{"formula": "HfZrN(11-20) surface", "sg": "P3m1, no. 156", "case": "d_slab = 8.1 Å", "xc": "PET-OMat-S (machine-learned potential)", "surface energy [J/m²]": 1.9}
{"formula": "CaMg5Se6(010) surface", "sg": "C2/m, no. 12", "case": "d_slab = 5.9 Å", "xc": "DFT (r2SCAN)", "surface energy [J/m²]": 1.0}
{"formula": "MgZn4Se4Te", "sg": "Cm", "case": "(010) surface, 8.2 Å film", "xc": "PET-OMAD-S (machine-learned potential)", "surface energy [J/m²]": 0.4}
{"formula": "Ca3Zn", "sg": "Pnma", "case": "(100) surface, 3.9 Å film", "xc": "DFT (r2SCAN)", "surface energy [J/m²]": 0.6}
{"formula": "gallium monoxide(010) surface", "sg": "Immm, no. 71", "case": "d_slab = 6.0 Å", "xc": "HISS", "remark": "doubtful: it includes the strain energy of another functional's geometry", "surface energy [J/m²]": 0.6}
{"formula": "MoAl(100) surface", "sg": "P4/nmm, no. 129", "case": "d_slab = 9.6 Å", "xc": "DFT (r2SCAN)", "surface energy [J/m²]": 2.7}
{"formula": "La2STe2", "sg": "Cmc21", "case": "(100) surface, 9.0 Å film", "xc": "PET-MAD-S 1.6 (machine-learned potential)", "surface energy [J/m²]": 0.6}
{"formula": "MgYPdAu(110) surface", "sg": "F-43m, no. 216", "case": "d_slab = 7.2 Å", "xc": "r²SCAN+SOC", "remark": "doubtful: it includes the strain energy of another functional's geometry", "surface energy [J/m²]": 1.1}
{"formula": "Ba3Ni2O6", "sg": "I4/mmm", "case": "(101) surface, 3.8 Å film", "xc": "DFT (PBEsol)", "surface energy [J/m²]": 0.7}
{"formula": "Ba2Zr3O8(110) surface", "sg": "C2/m, no. 12", "case": "d_slab = 5.7 Å", "xc": "MACE-MPA-0+D3(BJ) (machine-learned potential)", "surface energy [J/m²]": 0.9}
{"formula": "AuIn(10-10) surface", "sg": "P6_3/mmc, no. 194", "case": "d_slab = 3.7 Å", "xc": "HISS+SOC", "remark": "doubtful: it includes the strain energy of another functional's geometry", "surface energy [J/m²]": 0.7}
{"formula": "Sc3RhNi2(101) surface", "sg": "P4/mmm, no. 123", "case": "d_slab = 9.0 Å", "xc": "SCAN+rVV10", "remark": "doubtful: it includes the strain energy of another functional's geometry", "surface energy [J/m²]": 2.2}
{"formula": "HgZnSeTe(110) surface", "sg": "Pmn2_1, no. 31", "case": "d_slab = 7.7 Å", "xc": "DFT (LDA)", "surface energy [J/m²]": 0.5}
{"formula": "NiCu4Al2(11-20) surface", "sg": "R3m, no. 160", "case": "d_slab = 5.3 Å", "xc": "DFT (r2SCAN)", "surface energy [J/m²]": 1.6}
{"formula": "MgCdZn3Te5", "sg": "R3m", "case": "(11-20) surface, 8.8 Å film", "xc": "DFT (r2SCAN)", "surface energy [J/m²]": 0.3}
{"formula": "HfV3C4(11-20) surface", "sg": "R-3m, no. 166", "case": "d_slab = 6.0 Å", "xc": "hybrid DFT (HSE06)", "remark": "doubtful: it includes the strain energy of another functional's geometry", "surface energy [J/m²]": 3.0}
{"formula": "InSn5(010) surface", "sg": "Cmmm, no. 65", "case": "d_slab = 21.6 Å", "xc": "hybrid DFT (HSE06)", "remark": "doubtful: it includes the strain energy of another functional's geometry", "surface energy [J/m²]": 0.4}
{"formula": "half-Heusler lithium zinc arsenide(110) surface", "sg": "F-43m, no. 216", "case": "d_slab = 12.5 Å", "xc": "rev-vdW-DF2", "remark": "doubtful: it includes the strain energy of another functional's geometry", "surface energy [J/m²]": 0.7}
{"formula": "CsInBr3", "sg": "Fm-3m", "case": "(110) surface, 12.1 Å film", "xc": "HISS", "remark": "doubtful: it includes the strain energy of another functional's geometry", "surface energy [J/m²]": 0.1}
{"formula": "tricalcium aluminate(101) surface", "sg": "I4/mmm, no. 139", "case": "d_slab = 7.2 Å", "xc": "vdW-DF3-opt1", "remark": "doubtful: it includes the strain energy of another functional's geometry", "surface energy [J/m²]": 1.1}
{"formula": "Co3Al2Si(110) surface", "sg": "P4/mmm, no. 123", "case": "d_slab = 5.9 Å", "xc": "DFT (PBEsol)", "surface energy [J/m²]": 2.1}
{"formula": "Sc3AsS2(10-10) surface", "sg": "P-3m1, no. 164", "case": "d_slab = 9.6 Å", "xc": "r²SCAN+SOC", "surface energy [J/m²]": 1.3}
{"formula": "Mg3VRh4", "sg": "R-3m", "case": "(10-10) surface, 5.0 Å film", "xc": "PET-OMat-S (machine-learned potential)", "surface energy [J/m²]": 1.8}
{"formula": "ThRuSi3(100) surface", "sg": "I4mm, no. 107", "case": "d_slab = 8.4 Å", "xc": "r²SCAN+SOC", "surface energy [J/m²]": 1.5}
{"formula": "Ti4MoBi", "sg": "C2/m", "case": "(100) surface, 14.3 Å film", "xc": "DFT (PBEsol)", "surface energy [J/m²]": 2.2}
{"formula": "TiRhCoSn(110) surface", "sg": "F-43m, no. 216", "case": "d_slab = 4.4 Å", "xc": "DFT (r2SCAN)", "remark": "not the ground state; doubtful", "surface energy [J/m²]": 1.7}
{"formula": "La2Ni2GeSi(11-20) surface", "sg": "P-6m2, no. 187", "case": "d_slab = 8.1 Å", "xc": "MACE-MPA-0 (machine-learned potential)", "surface energy [J/m²]": 1.2}
{"formula": "BaMnRuP2(100) surface", "sg": "I-4m2, no. 119", "case": "d_slab = 7.8 Å", "xc": "SevenNet-l3i5 (machine-learned potential)", "surface energy [J/m²]": 0.9}
{"formula": "Y2PtIn(110) surface", "sg": "P4/mmm, no. 123", "case": "d_slab = 7.5 Å", "xc": "DFT (r2SCAN)", "surface energy [J/m²]": 1.0}
{"formula": "Zr5NiZn4", "sg": "P4/mmm", "case": "(101) surface, 9.6 Å film", "xc": "DFT (LDA)", "remark": "doubtful: it includes the strain energy of another functional's geometry", "surface energy [J/m²]": 2.0}
{"formula": "Pt3Pd2Zn4(0001) surface", "sg": "P-3m1, no. 164", "case": "d_slab = 8.0 Å", "xc": "hybrid DFT (HSE06)", "remark": "doubtful: it includes the strain energy of another functional's geometry", "surface energy [J/m²]": 1.5}
{"formula": "PtPd8Sn2(001) surface", "sg": "Immm, no. 71", "case": "d_slab = 17.8 Å", "xc": "MACE-MPA-0 (machine-learned potential)", "surface energy [J/m²]": 1.3}